Compound & Space group & Method & Result \\
\hline
Ta$_6$VAl & Pm$\bar{3}$ & r2SCAN & orbital-resolved DOS at E$_F$ for Ta 5d (eV⁻¹ per Ta atom) 0.84; orbital-resolved DOS at E$_F$ for V 3d (eV⁻¹ per V atom) 1.39; orbital-resolved DOS at E$_F$ for Al 3p (eV⁻¹ per Al atom) 0.12 \\
half-Heusler MnPdSb & F-43m & r2SCAN & orbital-resolved DOS at E$_F$ for Mn 3d (eV⁻¹ per Mn atom) 0.19; orbital-resolved DOS at E$_F$ for Pd 4d (eV⁻¹ per Pd atom) 0.15; orbital-resolved DOS at E$_F$ for Sb 5s (eV⁻¹ per Sb atom) 0.036; orbital-resolved DOS at E$_F$ for Sb 5p (eV⁻¹ per Sb atom) 0.39 \\
MnRu$_2$As & Fm$\bar{3}$m & r2SCAN & orbital-resolved DOS at E$_F$ for Mn 3d (eV⁻¹ per Mn atom) 0.34; orbital-resolved DOS at E$_F$ for Ru 4d (eV⁻¹ per Ru atom) 0.56; orbital-resolved DOS at E$_F$ for As 4s (eV⁻¹ per As atom) 0.074; orbital-resolved DOS at E$_F$ for As 4p (eV⁻¹ per As atom) 0.079 \\
Hf$_3$Ta$_2$Ge$_3$ & P6$_3$/mcm & r2SCAN & orbital-resolved DOS at E$_F$ for Hf 5d (eV⁻¹ per Hf atom) 0.68; orbital-resolved DOS at E$_F$ for Ta 5d (eV⁻¹ per Ta atom) 0.77; orbital-resolved DOS at E$_F$ for Ge 4s (eV⁻¹ per Ge atom) 0.015; orbital-resolved DOS at E$_F$ for Ge 4p (eV⁻¹ per Ge atom) 0.062 \\
Sr$_{12}$RhPd$_6$ & R$\bar{3}$ & r2SCAN & orbital-resolved DOS at E$_F$ for Sr 4d (eV⁻¹ per Sr atom) 0.51; orbital-resolved DOS at E$_F$ for Rh 4d (eV⁻¹ per Rh atom) 0.14; orbital-resolved DOS at E$_F$ for Pd 4d (eV⁻¹ per Pd atom) 0.061 \\
BaNb$_4$O$_5$F & P4/mmm & r2SCAN & orbital-resolved DOS at E$_F$ for Ba 5d (eV⁻¹ per Ba atom) 0.026; orbital-resolved DOS at E$_F$ for Nb 4d (eV⁻¹ per Nb atom) 0.41; orbital-resolved DOS at E$_F$ for O 2p (eV⁻¹ per O atom) 0.048; orbital-resolved DOS at E$_F$ for F 2p (eV⁻¹ per F atom) 0.012 \\
Y$_3$Pd$_4$As$_4$ & Immm & r2SCAN & orbital-resolved DOS at E$_F$ for Y 4d (eV⁻¹ per Y atom) 0.28; orbital-resolved DOS at E$_F$ for Pd 4d (eV⁻¹ per Pd atom) 0.23; orbital-resolved DOS at E$_F$ for As 4s (eV⁻¹ per As atom) 0.028; orbital-resolved DOS at E$_F$ for As 4p (eV⁻¹ per As atom) 0.25 \\
Ca$_8$ZnGa$_2$ & C2/m & r2SCAN & orbital-resolved DOS at E$_F$ for Ca 3d (eV⁻¹ per Ca atom) 0.29; orbital-resolved DOS at E$_F$ for Zn 3d (eV⁻¹ per Zn atom) 0.005; orbital-resolved DOS at E$_F$ for Ga 4s (eV⁻¹ per Ga atom) 0.004; orbital-resolved DOS at E$_F$ for Ga 4p (eV⁻¹ per Ga atom) 0.24 \\
Pt$_2$Au & I4/mmm & r2SCAN & orbital-resolved DOS at E$_F$ for Pt 5d (eV⁻¹ per Pt atom) 1.52; orbital-resolved DOS at E$_F$ for Au 5d (eV⁻¹ per Au atom) 0.34 \\
Rb$_3$Pu$_2$ZrSe$_6$ & C2/m & r2SCAN+rVV10 & orbital-resolved DOS at E$_F$ for Pu 6d (eV⁻¹ per Pu atom) 0.20; orbital-resolved DOS at E$_F$ for Pu 5f (eV⁻¹ per Pu atom) 1.86; orbital-resolved DOS at E$_F$ for Zr 4d (eV⁻¹ per Zr atom) 1.25; orbital-resolved DOS at E$_F$ for Se 4p (eV⁻¹ per Se atom) 0.041 \\
La$_2$YPd$_9$ & P4/mmm & r2SCAN & orbital-resolved DOS at E$_F$ for La 5d (eV⁻¹ per La atom) 0.34; orbital-resolved DOS at E$_F$ for La 4f (eV⁻¹ per La atom) 0.027; orbital-resolved DOS at E$_F$ for Y 4d (eV⁻¹ per Y atom) 0.28; orbital-resolved DOS at E$_F$ for Pd 4d (eV⁻¹ per Pd atom) 0.058 \\
Pt$_2$CrSe$_6$ & C2/m & r2SCAN+rVV10 & orbital-resolved DOS at E$_F$ for Pt 5d (eV⁻¹ per Pt atom) 0.16; orbital-resolved DOS at E$_F$ for Cr 3d (eV⁻¹ per Cr atom) 0.28; orbital-resolved DOS at E$_F$ for Se 4p (eV⁻¹ per Se atom) 0.48 \\